First-principles data

Formula; Symmetry; Case; Method; Nearest-neighbour S–Al distance, charge state -1 [Å]; S off-site displacement, q = -1 [Å]
InAlP2; P-4m2; S on P's site; DD-RSH-CAM; 2.24; 0.69